{"compound": "TiGa₂O₄Se", "space_group": "Pbcm", "method": "r²SCAN+U+rVV10", "crystal density [g/cm^3]": 4.83, "energy relative to competing phases [meV atom⁻¹]": 74}
{"compound": "ScTa6Ge", "space_group": "Cmcm", "method": "r²SCAN", "crystal density [g/cm^3]": 13.58, "energy relative to competing phases [meV atom⁻¹]": 71, "cohesive energy per atom [eV atom⁻¹]": 7.14, "DOS at E_F [per eV per atom]": 1.05}
{"compound": "paramontroseite vanadium dioxide", "method": "r²SCAN+U", "crystal density [g/cm^3]": 4.30, "DOS at E_F [per eV per atom]": 0.073, "experimental value": "density 4 g/cm³ (paramontroseite, orthorhombic)"}
{"compound": "CuTi2SbO6", "space_group": "P-3", "method": "r²SCAN+rVV10", "crystal density [g/cm^3]": 4.92, "cohesive energy per atom [eV atom⁻¹]": 5.78}
{"compound": "NbHf₂Co₂N₅", "space_group": "Cm", "method": "r²SCAN", "crystal density [g/cm^3]": 9.72, "energy relative to competing phases [meV atom⁻¹]": 75, "cohesive energy per atom [eV atom⁻¹]": 6.34}
{"compound": "NaCl-type gallium nitride", "method": "r²SCAN", "crystal density [g/cm^3]": 7.42, "cohesive energy per atom [eV atom⁻¹]": 3.99, "experimental value": "GaN (P63mc): cohesive energy 4.48 eV per atom (printed per chemical bond, four bonds per atom pair); GaN (hexagonal, P63mc): density 6.1 g/cm³ (293 K)"}
{"compound": "Li2B3O2N2F", "space_group": "Cmc21", "method": "r²SCAN", "crystal density [g/cm^3]": 3.12, "energy relative to competing phases [meV atom⁻¹]": 88, "cohesive energy per atom [eV atom⁻¹]": 5.91}
{"compound": "Ru₃P₄", "space_group": "Pbam", "method": "r²SCAN+rVV10", "crystal density [g/cm^3]": 6.96, "energy relative to competing phases [meV atom⁻¹]": 145, "cohesive energy per atom [eV atom⁻¹]": 5.42, "DOS at E_F [per eV per atom]": 0.40}